| crystal | symmetry | functional | result |
|---|---|---|---|
| Zr2NiSb | P2_1/m | r2SCAN | plasma energy 2.76 eV; root-mean-square Fermi velocity 2.84 ×10⁵ m/s; resistivity–mean free path product (ρλ) 19.6 ×10⁻¹⁶ Ω m²; minimum plasma frequency 1.77 eV; largest intraband plasma frequency 3.71 eV; figure of merit ρλ along the optimal transport axis 11.2 ×10⁻¹⁶ Ω m² |
| AgBiAuSe3 | P2_1/m | r²SCAN+rVV10 | plasma energy 3.09 eV; root-mean-square Fermi velocity 4.37 ×10⁵ m/s; resistivity–mean free path product (ρλ) 24.9 ×10⁻¹⁶ Ω m²; minimum plasma frequency 2.28 eV; largest intraband plasma frequency 3.72 eV; figure of merit ρλ along the optimal transport axis 19.3 ×10⁻¹⁶ Ω m² |
| TiMnAl | Amm2 | r2SCAN | plasma energy 2.07 eV; root-mean-square Fermi velocity 1.91 ×10⁵ m/s; resistivity–mean free path product (ρλ) 23.5 ×10⁻¹⁶ Ω m²; minimum plasma frequency 1.94 eV; largest intraband plasma frequency 2.18 eV; figure of merit ρλ along the optimal transport axis 21.0 ×10⁻¹⁶ Ω m² |
| CrAu14Zn | Amm2 | r2SCAN | plasma energy 5.71 eV; root-mean-square Fermi velocity 8.89 ×10⁵ m/s; resistivity–mean free path product (ρλ) 14.7 ×10⁻¹⁶ Ω m²; minimum plasma frequency 5.09 eV; largest intraband plasma frequency 6.45 eV; figure of merit ρλ along the optimal transport axis 11.9 ×10⁻¹⁶ Ω m² |
| Sr2PdCu3Ga4 | P-4m2 | r2SCAN | plasma energy 5.36 eV; root-mean-square Fermi velocity 6.51 ×10⁵ m/s; resistivity–mean free path product (ρλ) 12.0 ×10⁻¹⁶ Ω m²; minimum plasma frequency 4.03 eV; largest intraband plasma frequency 5.92 eV; figure of merit ρλ along the optimal transport axis 9.68 ×10⁻¹⁶ Ω m² |
| WIr2Zn2 | Cmmm | r2SCAN | plasma energy 6.05 eV; root-mean-square Fermi velocity 7.34 ×10⁵ m/s; resistivity–mean free path product (ρλ) 10.3 ×10⁻¹⁶ Ω m²; minimum plasma frequency 5.13 eV; largest intraband plasma frequency 6.50 eV; figure of merit ρλ along the optimal transport axis 8.77 ×10⁻¹⁶ Ω m² |
| Y11Ni4Ge6 | C2/m | r2SCAN | plasma energy 1.54 eV; root-mean-square Fermi velocity 1.87 ×10⁵ m/s; resistivity–mean free path product (ρλ) 42.0 ×10⁻¹⁶ Ω m²; minimum plasma frequency 1.07 eV; largest intraband plasma frequency 2.14 eV; figure of merit ρλ along the optimal transport axis 22.7 ×10⁻¹⁶ Ω m² |
| WCoRu | Ima2 | r2SCAN | plasma energy 3.43 eV; root-mean-square Fermi velocity 2.74 ×10⁵ m/s; resistivity–mean free path product (ρλ) 12.5 ×10⁻¹⁶ Ω m²; minimum plasma frequency 2.80 eV; largest intraband plasma frequency 4.15 eV; figure of merit ρλ along the optimal transport axis 8.74 ×10⁻¹⁶ Ω m² |
| Sr5Sn2 | C2/c | r2SCAN | plasma energy 0.66 eV; root-mean-square Fermi velocity 1.57 ×10⁵ m/s; resistivity–mean free path product (ρλ) 206 ×10⁻¹⁶ Ω m²; minimum plasma frequency 0.60 eV; largest intraband plasma frequency 0.73 eV; figure of merit ρλ along the optimal transport axis 186 ×10⁻¹⁶ Ω m² |
| La2PtCu4Ge3 | P-4m2 | r2SCAN | plasma energy 4.07 eV; root-mean-square Fermi velocity 5.33 ×10⁵ m/s; resistivity–mean free path product (ρλ) 17.6 ×10⁻¹⁶ Ω m²; minimum plasma frequency 3.05 eV; largest intraband plasma frequency 4.49 eV; figure of merit ρλ along the optimal transport axis 15.3 ×10⁻¹⁶ Ω m² |
| Sc2RhIrAl4 | Amm2 | r2SCAN | plasma energy 4.27 eV; root-mean-square Fermi velocity 4.53 ×10⁵ m/s; resistivity–mean free path product (ρλ) 13.0 ×10⁻¹⁶ Ω m²; minimum plasma frequency 4.01 eV; largest intraband plasma frequency 4.69 eV; figure of merit ρλ along the optimal transport axis 11.2 ×10⁻¹⁶ Ω m² |
| CaRhPtGa2 | P4/nmm | r2SCAN | plasma energy 4.59 eV; root-mean-square Fermi velocity 6.30 ×10⁵ m/s; resistivity–mean free path product (ρλ) 15.3 ×10⁻¹⁶ Ω m²; minimum plasma frequency 3.53 eV; largest intraband plasma frequency 5.03 eV; figure of merit ρλ along the optimal transport axis 12.7 ×10⁻¹⁶ Ω m² |
| Ag5Au7 | C2/m | r2SCAN | plasma energy 7.41 eV; root-mean-square Fermi velocity 12.0 ×10⁵ m/s; resistivity–mean free path product (ρλ) 11.0 ×10⁻¹⁶ Ω m²; minimum plasma frequency 7.08 eV; largest intraband plasma frequency 7.63 eV; figure of merit ρλ along the optimal transport axis 10.5 ×10⁻¹⁶ Ω m² |
| Ca3Hf2ZrAs6 | C2/m | r2SCAN | plasma energy 2.04 eV; root-mean-square Fermi velocity 5.68 ×10⁵ m/s; resistivity–mean free path product (ρλ) 68.7 ×10⁻¹⁶ Ω m²; minimum plasma frequency 1.76 eV; largest intraband plasma frequency 2.18 eV; figure of merit ρλ along the optimal transport axis 61.3 ×10⁻¹⁶ Ω m² |
| brownmillerite-type Sr2Co2O5 | Ima2 | r²SCAN+U | plasma energy 1.46 eV; root-mean-square Fermi velocity 1.69 ×10⁵ m/s; resistivity–mean free path product (ρλ) 71.2 ×10⁻¹⁶ Ω m²; minimum plasma frequency 0.26 eV; largest intraband plasma frequency 1.82 eV; figure of merit ρλ along the optimal transport axis 44.2 ×10⁻¹⁶ Ω m² |
| Co4Ir5 | Immm | r2SCAN | plasma energy 4.35 eV; root-mean-square Fermi velocity 3.02 ×10⁵ m/s; resistivity–mean free path product (ρλ) 9.10 ×10⁻¹⁶ Ω m²; minimum plasma frequency 3.21 eV; largest intraband plasma frequency 5.69 eV; figure of merit ρλ along the optimal transport axis 5.76 ×10⁻¹⁶ Ω m² |
| La3RuAg | P-1 | r2SCAN | plasma energy 2.11 eV; root-mean-square Fermi velocity 2.59 ×10⁵ m/s; resistivity–mean free path product (ρλ) 31.0 ×10⁻¹⁶ Ω m²; minimum plasma frequency 1.98 eV; largest intraband plasma frequency 2.24 eV; figure of merit ρλ along the optimal transport axis 28.0 ×10⁻¹⁶ Ω m² |
| Zr3Pt4Zn2 | C2/m | r2SCAN | plasma energy 2.97 eV; root-mean-square Fermi velocity 3.16 ×10⁵ m/s; resistivity–mean free path product (ρλ) 18.7 ×10⁻¹⁶ Ω m²; minimum plasma frequency 2.62 eV; largest intraband plasma frequency 3.39 eV; figure of merit ρλ along the optimal transport axis 14.8 ×10⁻¹⁶ Ω m² |
| Ti2O | Cmcm | r2SCAN | plasma energy 3.11 eV; root-mean-square Fermi velocity 3.63 ×10⁵ m/s; resistivity–mean free path product (ρλ) 19.9 ×10⁻¹⁶ Ω m²; minimum plasma frequency 2.16 eV; largest intraband plasma frequency 3.63 eV; figure of merit ρλ along the optimal transport axis 16.1 ×10⁻¹⁶ Ω m² |
| LiScTl2 | P4/mmm | r2SCAN | plasma energy 5.37 eV; root-mean-square Fermi velocity 7.40 ×10⁵ m/s; resistivity–mean free path product (ρλ) 13.6 ×10⁻¹⁶ Ω m²; minimum plasma frequency 4.86 eV; largest intraband plasma frequency 6.26 eV; figure of merit ρλ along the optimal transport axis 9.11 ×10⁻¹⁶ Ω m² |
| LaPdP | P-6m2 | r2SCAN | plasma energy 2.12 eV; root-mean-square Fermi velocity 3.54 ×10⁵ m/s; resistivity–mean free path product (ρλ) 46.1 ×10⁻¹⁶ Ω m²; minimum plasma frequency 1.76 eV; largest intraband plasma frequency 2.28 eV; figure of merit ρλ along the optimal transport axis 43.8 ×10⁻¹⁶ Ω m² |
| La8IrPt2 | C2/m | r2SCAN | plasma energy 2.15 eV; root-mean-square Fermi velocity 2.56 ×10⁵ m/s; resistivity–mean free path product (ρλ) 29.1 ×10⁻¹⁶ Ω m²; minimum plasma frequency 2.07 eV; largest intraband plasma frequency 2.19 eV; figure of merit ρλ along the optimal transport axis 27.7 ×10⁻¹⁶ Ω m² |
| MnCu4Al | Cmmm | r2SCAN | plasma energy 6.69 eV; root-mean-square Fermi velocity 9.00 ×10⁵ m/s; resistivity–mean free path product (ρλ) 10.5 ×10⁻¹⁶ Ω m²; minimum plasma frequency 6.04 eV; largest intraband plasma frequency 7.05 eV; figure of merit ρλ along the optimal transport axis 9.26 ×10⁻¹⁶ Ω m² |
| Sc2ZrRu2 | Cmmm | r2SCAN | plasma energy 4.11 eV; root-mean-square Fermi velocity 5.32 ×10⁵ m/s; resistivity–mean free path product (ρλ) 16.6 ×10⁻¹⁶ Ω m²; minimum plasma frequency 3.72 eV; largest intraband plasma frequency 4.60 eV; figure of merit ρλ along the optimal transport axis 12.9 ×10⁻¹⁶ Ω m² |
| Y3Pt2AgIn3 | P-62m | r2SCAN | plasma energy 3.87 eV; root-mean-square Fermi velocity 5.48 ×10⁵ m/s; resistivity–mean free path product (ρλ) 19.7 ×10⁻¹⁶ Ω m²; minimum plasma frequency 2.88 eV; largest intraband plasma frequency 5.32 eV; figure of merit ρλ along the optimal transport axis 11.3 ×10⁻¹⁶ Ω m² |
| Ag4ZnPd3O8 | C2/m | r2SCAN | plasma energy 1.94 eV; root-mean-square Fermi velocity 2.65 ×10⁵ m/s; resistivity–mean free path product (ρλ) 36.7 ×10⁻¹⁶ Ω m²; minimum plasma frequency 1.62 eV; largest intraband plasma frequency 2.19 eV; figure of merit ρλ along the optimal transport axis 29.2 ×10⁻¹⁶ Ω m² |
| PdAg7 | Fm-3m | r2SCAN | plasma energy 6.81 eV; root-mean-square Fermi velocity 12.2 ×10⁵ m/s; resistivity–mean free path product (ρλ) 14.1 ×10⁻¹⁶ Ω m² |
| YSc2Zr | C2/m | r2SCAN | plasma energy 1.87 eV; root-mean-square Fermi velocity 1.82 ×10⁵ m/s; resistivity–mean free path product (ρλ) 27.6 ×10⁻¹⁶ Ω m²; minimum plasma frequency 1.48 eV; largest intraband plasma frequency 2.37 eV; figure of merit ρλ along the optimal transport axis 17.7 ×10⁻¹⁶ Ω m² |
| Ca2Y3Pt4 | P21/c | r2SCAN | plasma energy 2.40 eV; root-mean-square Fermi velocity 3.12 ×10⁵ m/s; resistivity–mean free path product (ρλ) 29.0 ×10⁻¹⁶ Ω m²; minimum plasma frequency 2.04 eV; largest intraband plasma frequency 2.57 eV; figure of merit ρλ along the optimal transport axis 24.8 ×10⁻¹⁶ Ω m² |
| La4RhSe3 | Cmmm | r²SCAN+rVV10 | plasma energy 2.50 eV; root-mean-square Fermi velocity 3.17 ×10⁵ m/s; resistivity–mean free path product (ρλ) 26.6 ×10⁻¹⁶ Ω m²; minimum plasma frequency 1.86 eV; largest intraband plasma frequency 3.16 eV; figure of merit ρλ along the optimal transport axis 17.2 ×10⁻¹⁶ Ω m² |
| V2Rh3Pt4 | C2/m | r2SCAN | plasma energy 3.24 eV; root-mean-square Fermi velocity 2.53 ×10⁵ m/s; resistivity–mean free path product (ρλ) 13.4 ×10⁻¹⁶ Ω m²; minimum plasma frequency 3.01 eV; largest intraband plasma frequency 3.47 eV; figure of merit ρλ along the optimal transport axis 12.1 ×10⁻¹⁶ Ω m² |
| La8Ir4Pd | C2/m | r2SCAN | plasma energy 2.59 eV; root-mean-square Fermi velocity 3.19 ×10⁵ m/s; resistivity–mean free path product (ρλ) 25.2 ×10⁻¹⁶ Ω m²; minimum plasma frequency 2.35 eV; largest intraband plasma frequency 2.76 eV; figure of merit ρλ along the optimal transport axis 23.4 ×10⁻¹⁶ Ω m² |